DFT results

Ir_5 supported on α-cristobalite SiO$_{2}$(101) at a surface NH$_{2}$ coverage of 4.9 nm⁻², lowest-energy isomer identified, without surface reaction | rev-vdW-DF2 (remark: the same calculation in r2SCAN+rVV10 missed its lab check; may include a change of the surface itself; rests on an intact structure that is metastable against reacting with the surface; the surface is metastable, as it has a lower form) | per-atom dissociation energy of the supported cluster into isolated adatoms: 1.33 eV | energy cost of splitting off one atom as an isolated adatom: 1.74 eV | ΔE per atom relative to bulk metal: 3.16 eV | per-atom atomisation energy of the adsorbed cluster into gas-phase atoms, leaving the clean slab: 4.55 eV
a 5-atom Cu cluster on Cu(111), lowest form found, unreacted with the surface | RPBE (remark: the same calculation in r2SCAN+rVV10 missed its lab check) | per-atom dissociation energy of the supported cluster into isolated adatoms: 0.26 eV | energy cost of splitting off one atom as an isolated adatom: 0.46 eV | ΔE per atom relative to bulk metal: 0.44 eV | per-atom atomisation energy of the adsorbed cluster into gas-phase atoms, leaving the clean slab: 2.60 eV | energy required to break up into separate 3- and 2-atom clusters on the surface: 0.72 eV
a 4-atom Mn cluster on bare TiN(100), lowest form found, unreacted with the surface | RPBE (remark: the same calculation in r2SCAN+rVV10 missed its lab check) | per-atom dissociation energy of the supported cluster into isolated adatoms: 0.86 eV | energy cost of splitting off one atom as an isolated adatom: 1.40 eV | per-atom atomisation energy of the adsorbed cluster into gas-phase atoms, leaving the clean slab: 1.88 eV | energy required to break up into separate 2- and 2-atom clusters on the surface: 1.55 eV
4-atom Ta cluster on the hydroxylated α-Al$_{2}$O$_{3}$(0001) surface (bridging OH density 15.3 nm⁻²), lowest-energy isomer identified, without surface reaction | HSE06+D3(BJ)//r²SCAN+rVV10 (remark: the same calculation in r2SCAN+rVV10 missed its lab check; rests on an intact structure that is metastable against reacting with the surface) | per-atom dissociation energy of the supported cluster into isolated adatoms: 2.88 eV | per-atom atomisation energy of the adsorbed cluster into gas-phase atoms, leaving the clean slab: 4.45 eV | energy required to break up into separate 2- and 2-atom clusters on the surface: 5.72 eV
a 5-atom Ti cluster on Ru(0001), lowest form found, unreacted with the surface | RPBE (remark: the same calculation in r2SCAN+rVV10 missed its lab check) | per-atom dissociation energy of the supported cluster into isolated adatoms: -0.12 eV | energy cost of splitting off one atom as an isolated adatom: -0.28 eV | ΔE per atom relative to bulk metal: -0.67 eV | per-atom atomisation energy of the adsorbed cluster into gas-phase atoms, leaving the clean slab: 5.48 eV | energy required to break up into separate 3- and 2-atom clusters on the surface: -0.45 eV
6-atom In nucleus on a substrate-free MoS$_{2}$ monolayer with one S vacancy for every 16 top S sites, lowest-energy isomer identified, without surface reaction | rev-vdW-DF2 (remark: the same calculation in r2SCAN+rVV10 missed its lab check; each separated part has a vacancy of its own; a larger cell may hold a lower, longer shape; the flat form isn't level) | per-atom dissociation energy of the supported cluster into isolated adatoms: -0.35 eV | energy cost of splitting off one atom as an isolated adatom: -0.39 eV | energy required to break up into separate 4- and 2-atom clusters on the surface: -0.69 eV | energy required to break up into separate 3- and 3-atom clusters on the surface: -0.62 eV
copper cluster (n = 6) on a bare GaN(10-10) substrate, lowest-energy isomer identified, without surface reaction | r²SCAN+rVV10 (remark: this method missed its lab check) | per-atom dissociation energy of the supported cluster into isolated adatoms: 0.75 eV | energy cost of splitting off one atom as an isolated adatom: 1.10 eV | ΔE per atom relative to bulk metal: 0.85 eV | per-atom atomisation energy of the adsorbed cluster into gas-phase atoms, leaving the clean slab: 3.29 eV | energy required to break up into separate 4- and 2-atom clusters on the surface: 1.42 eV | energy required to break up into separate 3- and 3-atom clusters on the surface: 1.14 eV
a 2-atom Ir cluster on monolayer MoSe2, lowest form found, unreacted with the surface | rev-vdW-DF2 (remark: the same calculation in r2SCAN+rVV10 missed its lab check; rests on an intact structure that is metastable against reacting with the surface) | per-atom dissociation energy of the supported cluster into isolated adatoms: 0.40 eV | energy cost of splitting off one atom as an isolated adatom: 0.80 eV | ΔE per atom relative to bulk metal: 4.15 eV | per-atom atomisation energy of the adsorbed cluster into gas-phase atoms, leaving the clean slab: 3.56 eV
supported Mo_4 cluster on 1L HfS$_{2}$ (1T polytype), lowest-energy isomer identified, without surface reaction | rev-vdW-DF2 (remark: the same calculation in r2SCAN+rVV10 missed its lab check; rests on an intact structure that is metastable against reacting with the surface) | per-atom dissociation energy of the supported cluster into isolated adatoms: 0.43 eV | energy cost of splitting off one atom as an isolated adatom: 1.55 eV | ΔE per atom relative to bulk metal: 2.25 eV | per-atom atomisation energy of the adsorbed cluster into gas-phase atoms, leaving the clean slab: 4.51 eV | energy required to break up into separate 2- and 2-atom clusters on the surface: 2.91 eV
Mn_4 cluster on 1L-WS$_{2}$, lowest-energy isomer identified, without surface reaction | rev-vdW-DF2 (remark: the same calculation in r2SCAN+rVV10 missed its lab check) | per-atom dissociation energy of the supported cluster into isolated adatoms: 1.06 eV | energy cost of splitting off one atom as an isolated adatom: 1.43 eV | per-atom atomisation energy of the adsorbed cluster into gas-phase atoms, leaving the clean slab: 1.69 eV
Ir5 cluster on Ir(111), lowest-energy isomer identified, without surface reaction | GGA-PBEsol (remark: the same calculation in r2SCAN+rVV10 missed its lab check) | per-atom dissociation energy of the supported cluster into isolated adatoms: 0.95 eV | ΔE per atom relative to bulk metal: 1.29 eV | per-atom atomisation energy of the adsorbed cluster into gas-phase atoms, leaving the clean slab: 7.09 eV | energy required to break up into separate 3- and 2-atom clusters on the surface: 1.83 eV
W_4/β-Mo$_{2}$N(001) (bare surface), lowest-energy isomer identified, without surface reaction | RPBE (remark: the same calculation in r2SCAN+rVV10 missed its lab check; rests on an intact structure that is metastable against reacting with the surface) | per-atom dissociation energy of the supported cluster into isolated adatoms: 0.97 eV | energy cost of splitting off one atom as an isolated adatom: 1.94 eV | ΔE per atom relative to bulk metal: 1.98 eV | per-atom atomisation energy of the adsorbed cluster into gas-phase atoms, leaving the clean slab: 5.68 eV | energy required to break up into separate 2- and 2-atom clusters on the surface: 2.48 eV